HSE06 gives Zr-site Sc in ordered Hf0.5Zr0.5O2 (Cmmm) a distance from the Sc atom to its nearest neighbour, O (charge +1) of 1.99 Å, a displacement of the Sc atom from the lattice site (charge +1) of 0.30 Å, a distance from the Sc atom to its nearest neighbour, O (charge -1) of 2.12 Å and a displacement of the Sc atom from the lattice site (charge -1) of 0.00 Å.